Calculated properties

CuAu-ordered Ga2PAs, (001)-plane biaxial strain: +1% / r2SCAN+rVV10 / calculated direct gap Eg,dir: 1.437 eV [experimental value: GaP0.5As0.5 (alloy, F-43m): smallest direct gap 2.04 eV (polycrystal, 1e+17 carriers per cm³, 300 K, electroreflectance)]
Au6CdZrSe6 [R3] / DFT (PBEsol) / calculated direct gap Eg,dir: 0.621 eV
LiCuCl2 [R3m], at a pressure of 1.5 GPa / PBEsol+D3(BJ) / calculated direct gap Eg,dir: 1.412 eV
GaB3N2P2 [Pmm2] / HSE06@PBE / calculated direct gap Eg,dir: 1.369 eV